DFT results

According to DFT (PBEsol), Cs2Cu2ZrTe4 [C222, No. 21] (biaxially strained by -2.25% in the (001) plane, cell otherwise fixed) has an E_strain of 7.544 meV per atom and an average in-plane stress (tensile positive) of -1.574 GPa.

According to MACE-MPA-0+D3(BJ) (machine-learned potential), copper metavanadate [P-1, No. 2] (+2% strain along [001], no Poisson relaxation) has an E_strain of 1.509 meV per atom and a stress along the uniaxial loading direction (positive for tension) of 1.914 GPa.

According to rVV10, Nb3MoRu2 [P4/mmm, No. 123] (uniaxial [001] strain of +1.5%) has an E_strain of 2.829 meV per atom and a stress along the uniaxial loading direction (positive for tension) of 3.607 GPa.

At the MEAM (force field) level, MnNi5 [P-62m, No. 189] (-2.25% isotropic strain within the (0001) plane) shows an E_strain of 15.04 meV per atom and an average in-plane stress (tensile positive) of -10.14 GPa.

According to DFT (PBEsol), BaGe4O9 [P321] (-0.8% biaxial strain in the (11-20) plane) has an E_strain of 0.846 meV per atom and an average in-plane stress (tensile positive) of -1.271 GPa.

According to EAM (force field), CoCu3Al6 [P3m1, No. 156] (uniaxial [1-100] strain of -1%) has an E_strain of 0.131 meV per atom and a stress along the uniaxial loading direction (positive for tension) of -0.311 GPa.

At the r2SCAN meta-GGA level, Li4UO5 [I4/m, No. 87] (+1.5% isotropic strain within the (001) plane) shows an E_strain of 2.083 meV per atom and an average in-plane stress (tensile positive) of 2.141 GPa.

At the r2SCAN+rVV10 level, Pd2SeS3 [P2_1, No. 4] (-0.8% isotropic strain within the (001) plane) shows an E_strain of 1.197 meV per atom and an average in-plane stress (tensile positive) of -1.357 GPa.

According to DFT-LDA, InGaPAs [Cm, No. 8] (+3% strain along [001], no Poisson relaxation) has an E_strain of 7.842 meV per atom and a stress along the uniaxial loading direction (positive for tension) of 3.468 GPa.

According to PET-MAD-S 1.6 (machine-learned potential), γ-Ba4Ta2O9 [P6_3/m, No. 176] (+2.4% strain along [1-100], no Poisson relaxation) has an E_strain of 4.350 meV per atom and a stress along the uniaxial loading direction (positive for tension) of 3.219 GPa.

According to SevenNet-l3i5+D3(BJ) (machine-learned potential), In2SbAs [P-4m2, No. 115] (+1% strain along [110], no Poisson relaxation) has an E_strain of 0.598 meV per atom and a stress along the uniaxial loading direction (positive for tension) of 0.601 GPa.

At the rigid-ion Morse (force field) level, monoclinic strontium aluminate (-1.5% isotropic strain within the (010) plane) shows an E_strain of 2.455 meV per atom and an average in-plane stress (tensile positive) of -1.979 GPa.

According to PET-OMat-S (machine-learned potential), CuInSn2O6 [R3, No. 146] (-4.5% strain along [0001], no Poisson relaxation) has an E_strain of 11.38 meV per atom and a stress along the uniaxial loading direction (positive for tension) of -6.321 GPa.

According to DFT (PBEsol), Hg3Zn2Se5 [Cm, No. 8] (uniaxial [100] strain of +2%) has an E_strain of 2.084 meV per atom and a stress along the uniaxial loading direction (positive for tension) of 1.334 GPa.

At the TPSS level, YbPt5 [P6/mmm, No. 191] (uniaxial [0001] strain of +2.4%) (remark: doubtful) shows an E_strain of 9.993 meV per atom.

According to PET-MAD-S 1.6 (machine-learned potential), Al6GaP4As3 [R3m, No. 160] (-1.6% isotropic strain within the (0001) plane) has an E_strain of 6.067 meV per atom and an average in-plane stress (tensile positive) of -2.871 GPa.

According to Stillinger-Weber (force field), Zn3Hg2S4Te [Imm2, No. 44] (+1.6% isotropic strain within the (001) plane) has an E_strain of 3.568 meV per atom and an average in-plane stress (tensile positive) of 1.518 GPa.

At the MACE-MPA-0 (machine-learned potential) level, BaCaMnO4 [I4mm] (+1.5% uniaxial strain along [001]) shows an E_strain of 0.709 meV per atom and a stress along the uniaxial loading direction (positive for tension) of 1.026 GPa.

According to PET-MAD-S 1.6 (machine-learned potential), Sc6Bi2SbTe3 [C2/m] (-3% biaxial strain in the (001) plane) has an E_strain of 13.63 meV per atom and an average in-plane stress (tensile positive) of -2.870 GPa.

At the DFT (PBEsol) level, Ag3PSe4 [Pmn2_1, No. 31] (+1.5% isotropic strain within the (001) plane) shows an E_strain of 2.733 meV per atom and an average in-plane stress (tensile positive) of 1.268 GPa.

At the AM05 level, wurtzite cadmium oxide [P6_3mc, No. 186] (uniaxial [11-20] strain of -2%) shows an E_strain of 1.026 meV per atom and a stress along the uniaxial loading direction (positive for tension) of -0.990 GPa.

According to PET-MAD-S 1.6 (machine-learned potential), aluminum diboride [P6/mmm, No. 191] (under +2.4% shear between [11-20] and [1-100]) has an E_strain of 3.256 meV per atom and a stress in shear of 5.196 GPa.

At the SG4 level, Sc4Pt3Zn [P4/mmm] (-1.6% biaxial strain in the (001) plane) (remark: doubtful) shows an E_strain of 5.959 meV per atom.

At the HSE06+D3(BJ) level, laitakarite (Bi4Se3) (uniaxial [11-20] strain of -1.2%) shows an E_strain of 0.802 meV per atom and a stress along the uniaxial loading direction (positive for tension) of -0.746 GPa.

According to r2SCAN meta-GGA, CaPt2GaPb [P4/nmm, No. 129] (biaxially strained by -2.4% in the (001) plane, cell otherwise fixed) (remark: doubtful) has an E_strain of 15.31 meV per atom.

According to PET-OMat-S (machine-learned potential), MgPb3S4 [C2/m] (+2% biaxial strain in the (001) plane, other dimensions held) has an E_strain of 6.835 meV per atom and an average in-plane stress (tensile positive) of 2.098 GPa.

According to PET-OMat-S (machine-learned potential), Pt6ZnSb [P4/mmm, No. 123] (+2.4% isotropic strain within the (001) plane) has an E_strain of 9.149 meV per atom and an average in-plane stress (tensile positive) of 3.539 GPa.

According to MACE-MPA-0 (machine-learned potential), CsInBiH [P3m1] (+1% biaxial strain in the (0001) plane) has an E_strain of 0.849 meV per atom and an average in-plane stress (tensile positive) of 0.398 GPa.

According to DFT (PBEsol), GaAlPAs [Pmm2, No. 25] (biaxially strained by +2.25% in the (100) plane, cell otherwise fixed) has an E_strain of 11.73 meV per atom and an average in-plane stress (tensile positive) of 3.927 GPa.

At the r2SCAN meta-GGA level, Pd2Pb [P6_3/mmc, No. 194] (biaxially strained by +2% in the (0001) plane, cell otherwise fixed) shows an E_strain of 13.11 meV per atom and an average in-plane stress (tensile positive) of 5.407 GPa.

According to MACE-MPA-0+D3(BJ) (machine-learned potential), Sr2Ca2MgCdP4 [Cm, No. 8] (+2% strain along [100], no Poisson relaxation) has an E_strain of 2.693 meV per atom and a stress along the uniaxial loading direction (positive for tension) of 1.779 GPa.

According to DFT-LDA, full-Heusler ZrCo2Ga [Fm-3m, No. 225] (-2% isotropic strain within the (001) plane) (remark: doubtful) has an E_strain of 1.310 meV per atom and an average in-plane stress (tensile positive) of 0.585 GPa.